Calculated properties

| formula | space group | theory | remark | result |
|---|---|---|---|---|
| YMg11Pd | C2/m | r²SCAN | - | 4d orbital population per Y atom (occupied states) 2.7; occupied Y 4d band center relative to the Fermi level -1.12 eV; 4d orbital population per Pd atom (occupied states) 9.7; occupied Pd 4d band center relative to the Fermi level -3.13 eV |
| Ca2CoF6 | P21/c, monoclinic | r2SCAN+U | - | magnitude of the Co quadrupole coupling constant 105 MHz; max. NQR freq. (Co) 21.4 MHz |
| La2Pt4InSi3 | P-4m2, tetragonal | r²SCAN | - | cell volume per atom 19.3 Å3/atom |
| Pd4PtCu | P2/m, monoclinic | r²SCAN | - | mean Pt spin moment together with the spin it induces in its surroundings 0.27 μB |
| La2MgAu3Ga4 | P-4m2, tetragonal | r²SCAN | - | lanthanum electric field gradient (Vzz) 7.92 ×10²¹ V/m²; lanthanum electric field gradient (EFG) asymmetry parameter 0.17; magnitude of the La quadrupole coupling constant 39.4 MHz; max. NQR freq. (La) 8.43 MHz; magnesium electric field gradient (Vzz) -0.97 ×10²¹ V/m²; magnesium electric field gradient (EFG) asymmetry parameter 0.00 |
| MgZrPd2Sb2 | I-42d, tetragonal | r²SCAN | - | magnitude of the Zr quadrupole coupling constant 0.445 MHz; max. NQR freq. (Zr) 0.133 MHz; antimony electric field gradient (Vzz) -7.88 ×10²¹ V/m²; antimony electric field gradient (EFG) asymmetry parameter 0.78; magnitude of the Sb quadrupole coupling constant 104 MHz; max. NQR freq. (Sb) 28.4 MHz |
| Cd2Ti3O8 | C2/m, monoclinic | r²SCAN | - | cadmium electric field gradient (Vzz) -3.79 ×10²¹ V/m²; cadmium electric field gradient (EFG) asymmetry parameter 0.34 |
| Ag2HgBr3Cl | Cm | r2SCAN+rVV10 | - | average QTAIM charge of Ag 0.54 e; average QTAIM charge of Hg 0.79 e; average QTAIM charge of Br -0.44 e; average QTAIM charge of Cl -0.56 e |
| SrAg2GaGe | I4mm, tetragonal | r²SCAN | - | interband ε2 at 3 eV 12; interband ε2 at 5 eV 5.8 |
| NaBaTbWO6 | F-43m, cubic | HSE06 | 4f levels left out | computed bandgap energy 3.91 eV |
| CsScThSe5 | Cmcm, orthorhombic | r2SCAN+rVV10 | - | mean Cs Bader volume 36.0 Å³; mean Sc Bader volume 10.9 Å³; mean Th Bader volume 20.8 Å³; mean Se Bader volume 33.6 Å³ |
| Hf3IrC | Cmcm, orthorhombic | r²SCAN | - | interband ε2 at 0.5 eV 55; interband ε2 at 0.75 eV 48; interband ε2 at 1 eV 32; interband ε2 at 1.25 eV 31; interband ε2 at 1.5 eV 25; interband ε2 at 2 eV 19 |
| Cs2ThU3O12 | R-3m, rhombohedral | r2SCAN shifted to the HSE06 gap + SOC | - | refractive index for 589 nm light polarised normal to the c axis 1.99; index of refraction for c-polarized light (589 nm) 1.98 |
| TiPt6Cu5 | Cmmm, orthorhombic | r²SCAN | - | nearest-neighbour bond length d(Pt–Cu) 2.63 angstrom; nearest-neighbour bond length d(Ti–Pt) 2.63 angstrom |
| Ti4Ru5Si | P4/mmm, tetragonal | r²SCAN | metallic, and in good metals electrons carry most of the heat | bulk-to-shear modulus ratio 1.95; longitudinal wave speed cL 6.87 km/s; transverse acoustic velocity 3.79 km/s; mean sound speed 4.23 km/s; ΘD 522 K; minimal lattice thermal conductivity (k_min) 1.4 W/m·K |
| Y3Fe2Ga9 | Immm, orthorhombic | r²SCAN | - | nearest-neighbour bond length d(Fe–Ga) 2.51 angstrom; NN Ga–Ga separation 2.53 angstrom; nearest-neighbour bond length d(Y–Fe) 3.00 angstrom; nearest-neighbour bond length d(Y–Ga) 3.03 angstrom |